| Formula | Case | Functional | Remark | Vertical level above valence band of monolayer WSe2 (charge 0 to +1) [eV] | Relaxation energy after the vertical transition (charge 0 to +1) [eV] | Mass-weighted displacement ΔQ between the charge states (+1/0) [amu^½ Å] |
|---|---|---|---|---|---|---|
| W_Hf near the amorphous HfO₂/WSe₂ monolayer heterointerface | 2.7 Å into the amorphous HfO2 from interface 1, at a site bonded to 7 O | HSE06+D3(BJ) | one site in one model; this method missed its lab check | 0.33 | 1.06 | 3.8 |